According to PBEsol ΔSCF on HSE06 geometries, an Al atom (bonded to 3 N at 1.81 Å; 2.4 Å from the defect's centre; 6.0 Å into the Al0.25Ga0.75N from the interface at the N face (000-1) of GaN) at an N vacancy (charge +3; 6.1 Å into the Al0.25Ga0.75N from the interface at the Ga face (0001) of GaN) in a stack of epitaxial Al₀.₂₅Ga₀.₇₅N on GaN(0001) with no misfit strain relaxation (remark: atoms' shifts narrowly missed their lab check; one small model of the interface; the alloy is an ordered stand-in; a final state kept from drawing electrons into an empty level; the frozen core made Al's shifts 12% off in test molecules) has a shift in the aluminum 2p core-electron binding energy from its mean inside the pristine Al₀.₂₅Ga₀.₇₅N of 1.60 eV, an Al 2p ΔBE (initial-state part, ref. mean BE inside Al₀.₂₅Ga₀.₇₅N without the defect) of 1.69 eV and an Al 2p CLS, final-state term (zero at the mean line inside defect-free Al₀.₂₅Ga₀.₇₅N) of -0.09 eV.

According to r2SCAN on r2SCAN+rVV10 geometries, a C atom (in C2H5; bonded to 2 H and C, and to Ge of the surface) of reacted ZnEt2 (split into C2H5ClZn (with Cl from the slab, on Cl) and C2H5 (on Ge)) on Cl-terminated Si₀.₅Ge₀.₅(100)-(2×1) (one Cl per dimer atom) (surface coverage 0.82 nm⁻²) (remark: one random arrangement of the alloy; other products may be lower) has an initial-state Bader charge of C (no core hole) of -0.38 e, a QTAIM charge of C in the presence of the core hole, including the hole's charge of -1.18 e and an increase in the adsorbate's Bader electron population with the core hole (an overestimate of the charge transfer) of 0.49.

At the rev-vdW-DF2 level, SiH₃CH₃(ads) → SiH₂CH₃(ads) + H(ads) on tetragonal MoSi₂(112) (Si termination, Si precoverage 16.9 nm⁻²) (simulation cell of 1.24 nm² in the surface plane) (remark: the layer has a lower arrangement that the search missed; the surface itself rearranges; counts from the reactant's rearranged layer) shows a Si–H distance in the transition state, breaking bond of 1.64 Å, a magnitude of the imaginary vibrational wavenumber at the saddle point, slab kept rigid of 248 cm⁻¹, a net Bader charge of the adsorbate at the transition state of -0.10 e and a ZPE difference between transition state and initial state of -0.07 eV.

According to DD-r2SCAN + one-dimensional multiphonon theory with HSE06 coupling, a vacancy of Hf next to a vacancy of O in monoclinic HfO2 (P21/c) (on the O site with 3 Hf neighbours at a mean 2.08 Å, net spin 0 μB at charge -2 and 1 μB at charge -3, in a metastable form at charge -3) (remark: from an extrapolated curve; such values missed their lab check badly, and real capture can be far faster) has a direct multiphonon electron capture cross-section at room temperature, charge state -2 of 9.4e-20 cm².

According to r2SCAN ΔSCF on r2SCAN+rVV10 geometries, a C atom (bonded to H, 2 C and Hf; one of 5 alike) of intact adsorbed HfCp(NMe2)3 on clean Pt(111) (surface coverage 0.94 nm⁻²) (remark: not checked against measurements; the hole is probably overscreened in this small cell; a charge-transfer final state, so the main line may lie higher) has a core-level C 1s binding-energy shift (relative to C bonded to H, 2 C and Hf in gaseous HfCp(NMe2)3, after adding the adsorbate-free surface's work function) of 1.01 eV and a final-state (screening) part of the C 1s shift (relative to C bonded to H, 2 C and Hf in gaseous HfCp(NMe2)3, after adding the adsorbate-free surface's work function) of -1.56 eV.

According to G0W0@ωB97X-D3(BJ)//ωB97X-D3(BJ), gaseous Ir(acac)3 (name: tris(acetylacetonato)iridium) (remark: not checked against measurements) has an ionization energy of occupied level 25, counted from the highest, degenerate levels grouped of 23.7 eV, an ionization energy of occupied level 26, counted from the highest, degenerate levels grouped of 24.4 eV and an ionization energy of occupied level 27, counted from the highest, degenerate levels grouped of 31.3 eV.

At the rev-vdW-DF2 level, the band of the Hf-O stretch of O bonded to Hf and Si (mixed with the Si-O stretch of O bonded to Hf and Si; one mode per cell) at the reacting site after the step Hf-O-H* + SiH3(NiPr2) → Hf-O-SiH3* + HNiPr2 (earlier: HfCl4 binds at O-H and loses Cl as HCl, then H2O replaces the grafted group's Cl with OH, releasing HCl (three times)) on α-cristobalite SiO2(101) with 4.9 single silanols per nm² (1.6 nm² cell) (remark: not checked against measurements; the product may have lower forms; less sure, as it couples to atoms that were held) shows an out-of-plane IR intensity per cell of 44 km/mol.

At the optB88-vdW//rev-vdW-DF2 level, the reaction Ru(cod)(CO)3* → Ru(CO)3* + cod* on Ru(0001) precovered with 7.5 CO per nm² (1.59 nm² cell, cod: 1,5-cyclooctadiene) (remark: the same calculation in rev-vdW-DF2 missed its lab check on clean surfaces' barriers; only an estimate, as no saddle converged) shows a transition-state energy relative to the gas-phase reactant of -0.80 eV and a change in transition-state energy from the clean surface, with both energies relative to the gas of 0.92 eV.

At the LAK on r2SCAN geometries level, P-site-doped GaP (F-43m) with 7.7×10²⁰ Ge atoms per cm³ (3.12% of that sublattice) (regularly spaced neutral dopants, constrained to the pristine r2SCAN cell, no SO coupling) (remark: the same calculation in HSE06 missed its lab check) shows a conductivity effective mass of the undoped host with the same number of holes in the rigid-band model of 0.486 m_0 and a ħω_p (unscreened, undoped host in the RBA, equal hole density) of 1.48 eV.

At the r²SCAN level, a pair made of substitutional Sb on the Ge site and a vacant Ge site in rutile germanium oxide (P4₂/mnm, tetragonal) (charge -3, atom: O with 1 Ge at 1.77 Å and 1 Sb at 1.86 Å, 1.9 Å from the defect) shows a ground-state partial charge on oxygen from Bader analysis of -1.24 e and a shift in the QTAIM atomic charge of O from its value in the defect-free crystal of 0.05 e.

According to r2SCAN+rVV10, the band of the in-plane vibration of H bonded to three Co (the 2nd highest in wavenumber of 4 such; 19 modes per cell) on Co(0001), with a full layer of H in fcc hollows (lateral cell size 0.8 nm²) (remark: not checked against measurements) has an out-of-plane IR intensity per cell of 0.1 km/mol.

At the rev-vdW-DF2 level, the reaction Zr(cyclo[CCHCHCHCH])* → Zr* + cyclo[CCHCHCHCH]* on Al-terminated D023-ZrAl3(110) shows a Zr–C distance in the transition state, breaking bond of 3.70 Å, a magnitude of the imaginary vibrational wavenumber at the saddle point, slab kept rigid of 45 cm⁻¹, a net Bader charge of the adsorbate at the transition state of -1.03 e and a ZPE difference between transition state and initial state of -0.05 eV.

At the HSE06 ΔSCF on r2SCAN+rVV10 geometries level, a surface Ge atom (bonded to 3 Ge, and to O of the adsorbate; 0.6 Å below the adsorbate-free surface's top heavy atom) beside the adsorbed product of the step AlMe2(OiPr) → AlMe(OiPr)* + Me* on unpassivated germanium (100) in the p(2×2) tilted-dimer structure (surface coverage 0.78 nm⁻²) (remark: its lab check passed, but had no case like this; a 3p hole stands in for the 3d one; the product may have lower forms) shows an EB(Ge 3d5/2) (adsorbate-free surface E_vac = 0, calibrated to one experimental line) of 34.40 eV and a Ge 3d5/2 binding energy shift relative to the substrate peak of 0.58 eV.

According to RPBE on rescaled r2SCAN geometries, the Si-O complex (substitutional Si and off-center substitutional O on two Ir sites) in iridium (Fm3̄m, cubic) (separated by 1.70 Å, their lattice sites by 2.72 Å, no host atom adjacent to both, 2 Ir around O, 108-site supercell) (remark: the same calculation in r2SCAN missed its lab check on indium's pairs in Cu and Ag; may include binding to the vacancy beside O; the interaction reaches far, so further shells and periodic images may matter) has a binding energy of the complex (positive if association is favoured) of 1.248 eV.

According to r2SCAN+rVV10, GaN with dual cation substitution by Ca (8.33%) and Hf (8.33%) in the layered-hexagonal (h-BN-type) phase, layers held planar (lattice-matched in plane to wurtzite (0001), biaxially strained by -2%, one SQS supercell (Ga₄₀Ca₄Hf₄N₄₈)) (remark: the same calculation in HSE06 missed its lab check) has a theoretical energy band gap (counting any defect levels) of 1.93 eV.

According to rev-vdW-DF2, the reaction Al(CH3CH(CH2)CH3)2Cl* → Al(CH3CH(CH2)CH3)2* + Cl* on Al-terminated Ni2Al3(10-11) has an Al–Cl distance in the transition state, breaking bond of 2.88 Å, a magnitude of the imaginary vibrational wavenumber at the saddle point, slab kept rigid of 82 cm⁻¹, a net Bader charge of the adsorbate at the transition state of -1.33 e and a ZPE difference between transition state and initial state of 0.03 eV.

At the r²SCAN level, a pair made of substitutional C on the Al site and substitutional Hf on the Al site in corundum (aluminium oxide) (in the q = +2 charge state) (remark: such values missed their lab check) shows an average change in oxygen 1s binding energy from its perfect-crystal value for 3 atoms 1.8 Å from the defect center (initial-state approximation) of 0.16 eV, an average change in oxygen 1s binding energy from its perfect-crystal value for 3 atoms 2.1 Å from the defect center (initial-state approximation) of 3.25 eV, an average change in oxygen 1s binding energy from its perfect-crystal value for 3 atoms 3.3 Å from the defect center (initial-state approximation) of 0.59 eV, an average change in oxygen 1s binding energy from its perfect-crystal value for 3 atoms 4.2 Å from the defect center (initial-state approximation) of 0.80 eV and an average change in oxygen 1s binding energy from its perfect-crystal value for 2 atoms 4.3 Å from the defect center (initial-state approximation) of 0.95 eV.

At the r²SCAN level, an O atom (bonded to 2 Ga and 1 Zn; 3.11 Å from the defect) at an O vacancy (charge 0; the missing O was bonded to 3 Ga and 1 Zn; nearest metals Ga at 1.4 Å, Ga at 1.8 Å, Ga at 2.4 Å, Zn at 2.5 Å and Ga at 3.7 Å) in non-crystalline In–Ga–Zn oxide with [In]:[Ga]:[Zn] = 1:4:1 (remark: not checked against measurements; a learned potential made the glass; with the core hole its sign may differ) shows an initial-state contribution to the O 1s binding energy shift from the average over O atoms in the defect-free film of -0.84 eV and an O 1s binding energy shift in the initial-state approximation, relative to the same atom without the defect of -0.02 eV.

At the RPBE on r2SCAN geometries level, Nb diffusion by exchange with a vacancy in molybdenum monophosphide (P6̄m2, hexagonal) (substitutional on the Mo site, paired with a Mo vacancy, chemical potentials limited by the elemental phases or spontaneous vacancy formation, competing compounds neglected) (remark: the same calculation in r2SCAN missed its lab check; a structure wasn't relaxed in its final electronic state; diffusion in real samples may be far faster) shows a diffusion activation energy at the equilibrium vacancy concentration under Mo-rich conditions of 5.96 eV and a diffusion activation energy at the equilibrium vacancy concentration under P-rich conditions of 4.71 eV.

At the r2SCAN on HSE06 geometries level, a pair made of substitutional Ta on the Hf site and interstitial O in ordered Hf₀.₅Zr₀.₅O₂ (Pc, monoclinic) (polar orthorhombic phase, Hf and Zr in alternate (001) planes, charge -2, spin 1/2, about C1 symmetry, nucleus: Ta with 8 O at 2.00 to 2.65 Å, part of the defect and with the most spin) shows a net unpaired spin inside the atomic Voronoi polyhedron of 0.647 electrons.

At the ωB97M-V//ωB97X-D3(BJ) level, the protonolysis reaction RhCl(CO)₂ + CH₃C(O)OH → Rh(CH₃C(O)O)(CO)₂ + HCl in the gas phase shows an Eckart tunneling coefficient of the highest-lying transition state at 100 °C of 1, an Eckart tunneling coefficient of the highest-lying transition state at 200 °C of 1, an Eckart tunneling coefficient of the highest-lying transition state at 300 °C of 1 and an Eckart tunneling coefficient of the highest-lying transition state at 400 °C of 1.

At the r2SCAN+rVV10 level, a parallel-plate capacitor of wurtzite-type AlN(0001) with both Mo(110) plates grounded (8 cation planes thick, bcc Mo strained to fit the film, abrupt single-domain model, polarized from bottom to top, with one N moved from the film's outermost layer into the electrode at the top interface, one per 42 Å², neutral cell) (remark: not checked against measurements; includes a slide or shear of the stack) shows a N transfer energy from the film into the electrode of 2.96 eV.

According to B3LYP-D4/C-PCM, the second transition state in the aqueous cleavage of the Ge-Ge bond of Ge(GeH3)(OH)2-GeH3 (a cluster model of germanium) by OH⁻ (4 further explicit waters, etchant at 1 mol/L, associative path; at this point: Ge-Ge breaks) has a length of the Ge–Ge bond to the leaving group of 3.336 Å and a modulus of the imaginary frequency ωi of 60 cm⁻¹.

According to r2SCAN ΔSCF on HSE06 geometries, a Ge atom (bonded to 1 F at 1.72 Å, 1 O at 1.85 Å and 2 Ge at 2.46 to 2.50 Å; bonded to the added F; 0.6 Å into the Ge from the interface) at a Ge dangling bond (backed by two Ge and one O) with added F (charge 0; 0.2 Å into the amorphous HfO2 from the interface) in a stack of HfO2 on Ge(001) (remark: atoms' shifts narrowly missed their lab check; one small model of the interface) has a BE(Ge 2p) − mean BE(Ge 2p inside defect-free Ge) of 1.33 eV.

According to optB88-vdW//rev-vdW-DF2, COOH adsorbed on Mo(321) precovered with 3.0 (CH3)3CN per nm² (1.67 nm² cell) (remark: the same calculation in rev-vdW-DF2 missed its lab check on clean surfaces; the layer rearranges into a lower form than its reference; the search may have missed a lower arrangement of the layer) has an E_form (ref. H₂O(g), CH₄(g), H₂(g)) of 0.59 eV.

According to RPBE//rev-vdW-DF2, CF3 adsorbed on Rh(100) (remark: the same calculation in rev-vdW-DF2 missed its lab check) has an E_form (ref. HF(g), CH₄(g), H₂(g)) of 2.94 eV.

According to HISS, an O vacancy near the interface of SiO₂ on a Si₀.₅Ge₀.₅(001) layer strained to the Si lattice (2-coordinated site (all Si) in amorphous SiO₂, 0.4 Å away from interface 1) (remark: one site in one model; the same calculation in HSE06 missed its lab check) has a disproportionation energy U_eff for 2 D^q → D^(q+1) + D^(q−1), q = +1 of -2.81 eV.

At the rev-vdW-DF2 level, the reaction Hf(CH3O)(MeCp)2(NH)* + H* → Hf(MeCp)2(NH)* + CH3OH* on Hf/N-terminated HfN(100) (remark: this method puts whole depositions too far uphill; an adsorbate's ring lies on the surface, and has nearly left its metal) shows a ΔE of reaction with adsorbates at infinite separation of 1.10 eV.

At the HSE06 level, interstitial O near the interface of amorphous Al2O3 on amorphous InGaZnO4 (5.0 Å into the amorphous Al2O3 from interface 2, bonded to 1 O at charge +2, bonded to 3 Al at charge -2) (remark: one site in one model) shows a net magnetic moment (spin only) in charge state 0 of 0.00 μ_B, a d_min of the O atom (bond to O, q = 0) of 1.437 Å and a q_IAO(O), charge state 0 of -0.43 e.

According to HSE06, a pair made of substitutional C on the O site and substitutional Si on the Zr site in monoclinic zirconium oxide (P2₁/c, monoclinic) (charge -1, spin 1/2, on the O site with 4 Zr at a mean 2.21 Å, about C1 symmetry, nucleus: Zr with 6 O at 2.07 to 2.31 Å and 1 C at 2.57 Å, 2.57 Å from the atom with the most spin) (remark: this charge is never the stable one; the isotropic part lacks core polarization) has a b(⁹¹Zr) (axial hf coupling, A∥ = a + 2b) of -2.49 MHz.

At the r²SCAN level, a free-standing [101̄0] nanowire (d = 0.77 nm) of rhenium (P6₃/mmc, hexagonal) (temperature 300 K, axial current flow, 15 atoms in the 1D unit cell) (remark: not checked against measurements) shows a ballistic conductance of 3.36 G₀, a ballistic conductance per unit cross-sectional area of 0.565 ×10¹⁵ S/m², a ballistic conductance per unit area relative to bulk of 0.507 and a conductivity relative to bulk at the same constant relaxation time of 0.242.

According to ωB97M-V//ωB97X-D3(BJ), gaseous CoCl2(thf) (name: dichloro(tetrahydrofuran)cobalt) has a Co(3d) character of the attached electron's orbital after anion fragmentation of 68 %, a Co(4s) character of the attached electron's orbital after anion fragmentation of 29 % and a r.m.s. radius of the captured electron's orbital in the anion after dissociation of 1.3 Å.